Compound & Space group & Case & Theory & Remark & Result \\
\hline
gas-phase reaction of Co(CH$_2$CHCH$_2$)(CO)$_3$ with HN(CH$_3$)$_2$ to form Co(N(CH$_3$)$_2$)(CO)$_3$ by proton transfer and CH$_3$CHCH$_2$ elimination & - & - & ωB97X-D3(BJ) & - & entropy change from separated reactants to the triplet-path TS at 298 K and 1 bar -126.3 J/(mol K); ΔZPE‡ relative to separated reactants (triplet path) -23.1 kJ/mol \\
H_i in a-In-Si-O (In:Si = 14:1) & - & S6 (152-atom structural model) & r²SCAN & a learned potential made the glass; not checked against measurements; the RPA puts such levels lower in energy & E$_{CBM}$ − ε(+1/-1) for the lowest-energy site at each q (hydride only at q = -1) -1.59 eV \\
amorphous In-Zn-O with In:Zn = 1:2 & - & O atom (bonded to 1 In and 3 Zn; 2.94 Å from the defect) at an O vacancy holding one H (charge +1; as H on metal; the missing O was bonded to 1 In and 3 Zn; nearest metals Zn at 1.7 Å, Zn at 2.0 Å, Zn at 2.3 Å, In at 2.8 Å and In at 3.1 Å) & r²SCAN & such values missed their lab check; a learned potential made the glass; includes a lasting rearrangement of the glass & oxygen-17 quadrupolar coupling C_Q -1.55 MHz; asymmetry η$_Q$ of the quadrupole coupling tensor 0.68 \\
β-Si3N4 & P63/m & C on N's site next to Mg on Si's site, charge 0, spin 1/2, on the N site with 3 Si at a mean 1.73 Å, about C1 symmetry, nucleus: Mg with 3 N at 1.90 to 1.92 Å and 1 C at 2.27 Å, part of the defect, 2.27 Å from the atom with the most spin & HSE06 & the isotropic part lacks core polarization & ²⁵Mg isotropic hyperfine coupling constant -5.01 MHz; ²⁵Mg axial hyperfine parameter b (A∥ = a + 2b) -2.26 MHz \\
As$_2$Se$_3$ in non-crystalline form & - & reaction As-Se + NH3 → As-NH2 + H-Se of one molecule with one As-Se bond, for cleavage of one 2.46 Å bond selected for a low transition-state energy, where the attacked As has 3 Se neighbors and the departing Se has 2 As neighbors, with an As–Se–As angle of 91° & PBE0-D3(BJ) on r²SCAN+rVV10 geometries & barely checked against measurements; a learned potential made the glass; probably about 0.2 eV too low, to judge by coupled cluster on molecules & ΔE‡ (relative to the separated gas molecule and glass) 0.61 eV; reaction barrier measured from the molecule's most stable state beside the bond 0.97 eV \\
ClF3 adsorbed on bare InP(110) & - & coverage 0.68 per nm², intact & r²SCAN+rVV10 & at best metastable, as a reacted form is lower in r2SCAN+rVV10 & E$_{def}$(surface) 0.24 eV; deformation energy of the adsorbate 0.97 eV; adsorbate-surface interaction energy E$_{int}$ at the adsorbed geometry -2.68 eV; ΔE$_c$,nl on adsorption (nonlocal dispersion term) -0.24 eV; ΔZPE of adsorption -0.01 eV; top harmonic vibrational wavenumber of the adsorbate 496 cm⁻¹ \\
gas-phase dissociative ionization e⁻ + ZrCl3(OEt) → ZrCl2(OEt)⁺ + Cl + 2 e⁻ & - & - & CCSD(T)//ωB97X-D3(BJ) & not checked against measurements & minimum energy thermochemically required for the reaction at 0 K 12.08 eV \\
an SnS-type monolayer of Pb2SSe (Pb and S above, Pb and Se below) & - & in a form with the polar displacement turned along the zigzag axis, on the polar form's lattice & r²SCAN & not checked against measurements & energy referenced to the polar state 4.04 meV per 4-atom cell \\
Si(111), with one OH on each top Si atom & - & ordered monolayer of the aminosilane C22H49NSi (O-H* + R-SiMe2(NMe2) → O-SiMe2R* + HNMe2, R = octadecyl), 2.23 × 10¹⁴ molecules/cm², 2 per cell & r²SCAN+rVV10 on rev-vdW-DF2 geometries & not checked against measurements & monolayer formation energy per molecule from the uncoated substrate and the vapor (negative values favorable) -2.03 eV \\
bare Cu(111) & - & C atom (bonded to 2 H, C and Si) of intact adsorbed (3-aminopropyl)triethoxysilane, coverage 0.67 per nm² & r²SCAN ΔSCF on r²SCAN+rVV10 geometries & its lab check passed, but had no case like this & binding energy of the C 1s photoemission line (zero at the Fermi level, calibrated using one measured line) 284.39 eV \\
Ti at the Σ3 (112)[1-10] symmetric tilt grain boundary (coherent twin) in bcc W & - & substituting for W, 1.36 solute atoms per nm² & LAK + Landauer transport & the same calculation in r2SCAN missed its lab check on pure metals' clean boundaries; the solute hardly binds there; the solute's site lies off the boundary plane; the functionals differ widely on the added resistance; may not be converged & excess specific resistance relative to the clean boundary 0.14 fΩ m²; areal resistance 1.25 fΩ m²; mean electron reflection probability 47.7 %; Landauer conductance divided by cross-sectional area 0.3825 ×10¹⁵ S/m² \\
the gas-phase ligand exchange Pt(CH3)2(cod) + SiH(CH3)3 → PtH(CH3)(cod) + Si(CH3)4 & - & cod: 1,5-cyclooctadiene & transition-state theory with Eckart tunneling on PW6B95-D3(BJ)//ωB97X-D3(BJ) & not checked against measurements; part of the path wasn't followed, so the barrier may be higher & log10 k at 100 °C (high-pressure limit, k in cm³ molecule⁻¹ s⁻¹) -27.3; log10 k at 200 °C (high-pressure limit, k in cm³ molecule⁻¹ s⁻¹) -25.0; log10 k at 300 °C (high-pressure limit, k in cm³ molecule⁻¹ s⁻¹) -23.4; log10 k at 400 °C (high-pressure limit, k in cm³ molecule⁻¹ s⁻¹) -22.3 \\
($\bar{1}$11) HfF$_4$ & - & ligand transfer F* + Si(CH3)4 → CH3* + SiF(CH3)3, which hands CH3 to a top Hf atom (originally bonded to 6 F), 1.78 nm² surface cell & RPBE//r²SCAN+rVV10 & r2SCAN+rVV10 missed its lab check on barriers & ΔE‡ relative to the adsorbed state 1.83 eV; transition-state energy relative to the separated reactants 2.47 eV; barrier for the reverse step, starting from the adsorbed products 0.90 eV; overall barrier height with desorption, max(E$_j$ − E$_i$) for state j after state i 2.47 eV \\
lone Al adatom on an Pd-doped Al(111) surface (1/4 of top-layer sites substituted) & - & - & transition-state theory on PBEsol with r²SCAN+rVV10's prefactor & not checked against measurements; the added element's arrangement is assumed & k$_{hop}$ per path along the easiest direction (T = 25 °C) 0.56 s⁻¹; k$_{hop}$ per path along the easiest direction (T = 100 °C) 240 s⁻¹; k$_{hop}$ per path along the easiest direction (T = 250 °C) 250000 s⁻¹; k$_{hop}$ per path along the easiest direction (T = 400 °C) 1.2e+07 s⁻¹ \\
wurtzite beryllia & - & Ag on the Be site & HSE06 & - & Ag–O nearest-neighbour bond length for charge +2 1.95 Å; displacement of Ag from the lattice site in charge state +2 0.26 Å; Ag–O nearest-neighbour bond length for charge +1 1.94 Å; displacement of Ag from the lattice site in charge state +1 0.21 Å; Ag–O nearest-neighbour bond length for charge 0 2.00 Å; displacement of Ag from the lattice site in charge state 0 0.09 Å \\
rock salt magnesia & - & $\mathrm{H_{i}}$-$\mathrm{Ga_{Mg}}$ associate, charge -2, C3v symmetry, local vibrational mode: the highest of 2 & r²SCAN & - & harmonic wavenumber 1762 cm⁻¹; vibrational wavenumber in the harmonic approximation using a cell with 78 sites and a single k point 1760 cm⁻¹; harmonic wavenumber with deuterium substituted for the hydrogen atom of the defect 1262 cm⁻¹ \\
reaction Ru(chd)(CO)3* → Ru(CO)3* + chd* on Al-terminated RuAl(100) precovered with 1.9 CH3CH(CH2)CH3 per nm² & - & 1.61 nm² cell, chd: 1,3-cyclohexadiene & rev-vdW-DF2 & this method missed its lab check on clean surfaces' barriers; a lower path may have been missed; any barrier to entering the layer is left out; DFT didn't follow the whole path & E$_{TS}$ relative to the gas-phase reactant -0.82 eV \\
monoclinic hafnium dioxide & - & $\mathrm{H_{i}}$-$\mathrm{Ba_{Hf}}$ associate, lowest-energy configuration for each charge state & DD-r²SCAN & not checked against measurements & min eig(P$_{ij}$), elastic dipole tensor, q = -3, E$_F$ − E$_{VBM}$ = 0 (positive for expansion) 25.9 eV; intermediate principal value of the elastic dipole tensor (positive = expansive) for charge state -3, Fermi level at the VBM 27.9 eV; maximum eigenvalue of the elastic dipole tensor P$_{ij}$ for q = -3 and E$_F$ = E$_{VBM}$ (positive = expansive) 39.9 eV \\
(10$\bar{1}$0) LaCl$_3$ & - & ligand transfer Cl* + Sn(acac)2 → acac* + SnCl(acac), which hands acac to a top La atom (originally bonded to 8 Cl), 1.96 nm² surface cell & r²SCAN+rVV10 & this method missed its lab check on barriers & E$_a$ from an intermediate 0.29 eV; transition-state energy relative to the separated reactants -1.08 eV; barrier for the reverse step, starting from the adsorbed products 0.47 eV \\
bare Rh(100) following fluorine adsorption, 7.0 × 10¹⁴ cm⁻² F added & - & 1.15 nm² surface cell & r²SCAN+rVV10 & its electronic state is in doubt; this method missed its lab check on level shifts & electronic work function 6.56 eV; work-function difference, modified minus unmodified surface 1.35 eV \\
N replacing O near the interface of SiO$_2$ on the polar GaN surfaces & - & interface 2 between GaN (N face, (000$\bar{1}$)) and amorphous SiO$_2$, 1.2 Å into the SiO$_2$, 2 Si nearest neighbours & HISS & one site in one model; a metastable level in HSE06; the same calculation in HSE06 missed its lab check & trap energy E$_T$ − E$_V$ for the 0/-1 transition, with respect to the GaN valence band 2.11 eV \\
ruthenium metal & P6$_3$/mmc & randomly distributed Rh_Ru substitutional defects, c = 25.0/100 per lattice site & r²SCAN on PBEsol geometries & - & approx. Ru share of PDOS(E$_F$) 74 %; approx. Rh share of PDOS(E$_F$) 26 % \\
reduced-density amorphous InGaZnO$_4$ (ρ = 5.53 g cm⁻³) & - & O atom (bonded to 1 Ga and 3 Zn; 3.49 Å from the defect) at interstitial H (charge +1; as a hydroxyl; nearest metals Zn at 2.4 Å, Ga at 2.7 Å, Zn at 2.8 Å, Ga at 2.8 Å and Zn at 2.9 Å) & LAK on r²SCAN geometries & such values missed their lab check; a learned potential made the glass & oxygen-17 quadrupolar coupling C_Q 2.66 MHz \\
bare (101) surface of anatase TiO$_2$ & - & ordered monolayer of the thiol C6H5F9S (R-SH → RS* + H*, R = 1H,1H,2H,2H-perfluorohexyl, H* on a surface anion), 2.58 × 10¹⁴ molecules/cm², 1 per cell & rev-vdW-DF2 & protons moved, so the layer isn't quite the equation's product & number of gauche defects in the chains 0 per cell; average number of bonds to the surface 1 per molecule; S_ads–Ti_surf bond distance 2.70 Å \\
O vacancy near the interface of amorphous SiO$_2$ on monolayer MoS$_2$ & - & depth 3.2 Å in a-SiO$_2$ from interface 2, 2-fold Si-coordinated site, E$_F$ = E$_V$(1L-MoS$_2$), O$_2$ molecule as reference & HSE06+D3(BJ) & one site in one model; not checked against measurements & defect formation energy in charge state +1 6.80 eV; defect formation energy in charge state 0 5.79 eV \\
polar orthorhombic (Pca21) ZrO2 with Mg on 3.12% of the cation sites and Nb on 6.25% of the cation sites & - & stress-free, one quasi-random Zr29Nb2MgO64 cell, uniform polarization reversal with the polar and spacer layers swapping roles & r²SCAN & the same calculation in r2SCAN+rVV10 missed its lab check; another path to the same state is lower; real films switch at far lower fields & ideal coercive field from the steepest point of the switching energy profile, forward 10.3 MV/cm; intrinsic coercive field from max. dE/dP along the path, backward switching 10.7 MV/cm \\
amorphous In-Zn-O with In:Zn = 2:1 & - & O atom (bonded to 3 In and 1 Zn at 2.01 to 2.25 Å), defect-free, melt-quenched sample 7 & r²SCAN & such values missed their lab check; a learned potential made the glass & oxygen-17 quadrupolar coupling C_Q 2.55 MHz; asymmetry η$_Q$ of the quadrupole coupling tensor 0.29 \\
Hf-O bond scission in HfF$_3$-OSi(OH)$_3$ (Hf silicate cluster model) by aqueous HF in the presence of H$_3$O⁺ & - & 3 more waters included explicitly, 1 mol dm⁻³ etchant with its components already associated, metal first takes up the new ligand & LC-ωPBE-D3(BJ)/SMD//B3LYP-D4 & this method missed its lab check; includes the metal's uptake of water; the metal may hold too few waters; forms with a further bridge, which can be much lower, were left out & relative Gibbs energy of the pre-reactive complex (25 °C, separated reactants as zero) -57.5 kJ/mol; G(TS1) − G(separated reactants) for Hf–F bond formation with H transfer at 25 °C -21.0 kJ/mol; relative free energy of the pre-cleavage intermediate carrying a new non-aqua ligand on the metal (25 °C, sum of isolated reactants set to zero) -69.1 kJ/mol; G$_{rel}$(TS2) at 25 °C (Hf–O bond rupture, isolated reactants = 0) -53.7 kJ/mol; product-complex free energy at 25 °C, referenced to the free reactants -79.1 kJ/mol \\
otherwise H-covered (000$\bar{1}$) surface of 4H-SiC & - & reaction SiF4(g) → SiF3* + F* (dissociative adsorption) at two neighbouring top atoms (bare C and bare C), 0.98 nm² surface cell & rev-vdW-DF2//r²SCAN+rVV10 & r2SCAN+rVV10 missed its lab check on barriers; a barrierless path may exist; a lower path may exist; its electronic state is in doubt & transition-state energy relative to the adsorbed state 0.34 eV; transition-state energy relative to the separated reactants 0.06 eV; reverse barrier 2.09 eV; overall energy barrier (largest rise from any state to a later one) 0.34 eV \\
alpha-Al2O3 & R-3c & C on O's site next to Zr on Al's site, in its lowest form at each charge & HSE06 & not checked against measurements & hydrostatic strain-induced shift in formation energy for charge state q = +1 at ΔV/V = -1.5%, with E$_F$ at the valence band maximum 368 meV; hydrostatic strain-induced shift in formation energy for charge state q = +1 at ΔV/V = +1.5%, with E$_F$ at the valence band maximum -360 meV; formation enthalpy change of the defect in charge state +1 with -2% equibiaxial strain in the (001) plane, Fermi energy at the valence-band edge 990 meV; formation enthalpy change of the defect in charge state +1 with +2% equibiaxial strain in the (001) plane, Fermi energy at the valence-band edge -748 meV; formation energy at -1% strain under [100] uniaxial stress relative to the unstrained crystal, charge state +1, energetically most favourable orientation, Fermi level at the valence band maximum 154 meV; formation energy at +1% strain under [100] uniaxial stress relative to the unstrained crystal, charge state +1, energetically most favourable orientation, Fermi level at the valence band maximum -156 meV \\
gaseous H2O2 & - & name: hydrogen peroxide & binary-encounter-Bethe (BEB) theory on G0W0 levels//ωB97X-D3(BJ) & not checked against measurements & energy of the electron-impact ionisation cross-section maximum 97 eV \\
amorphous oxide with a metal composition of In:Ga:Zn = 1:4:1 & - & O atom (bonded to 1 In and 2 Ga at 1.87 to 2.18 Å), defect-free, melt-quenched sample 5 & HSE06 on r²SCAN geometries & such values missed their lab check; a learned potential made the glass & oxygen-17 quadrupolar coupling C_Q 5.85 MHz \\